Calculated properties

## an O vacancy near the interface of amorphous HfO2 on amorphous SiO2 (model 2), 5.3 Å into the amorphous SiO2 from interface 1, total charge 0, reaction: Si-Si + HF → Si-F + H-Si
r2SCAN+rVV10 results
remark: one path at one site in one model; not checked against measurements
energy change from the isolated neutral site and gaseous HF to the initial state: -0.51 eV
saddle-point energy relative to the neutral site and HF at infinite separation: 0.70 eV
E_FS relative to neutral site + HF(g): -2.64 eV

## O vacancy near the SiO₂/strained-Si₀.₅Ge₀.₅(001) interface, strain set by Si, 2.0 Å into the amorphous SiO2 from interface 1, total charge 0, reaction: Si-Si + HF → Si-F + H-Si
r2SCAN+rVV10 results
remark: one path at one site in one model; an end point may not be fully relaxed; not checked against measurements
energy change from the isolated neutral site and gaseous HF to the initial state: -0.38 eV

## regular Si-O bond near the interface of SiO₂ on GaN(11̄00), 1.3 Å into the amorphous SiO2 from interface 1, total charge 0, reaction: Si-O + HF → Si-F + H-O
HISS results
remark: one path at one site in one model; an end point may not be fully relaxed; not checked against measurements
energy change from the isolated neutral site and gaseous HF to the initial state: 0.08 eV
saddle-point energy relative to the neutral site and HF at infinite separation: 1.90 eV
E_FS relative to neutral site + HF(g): 1.11 eV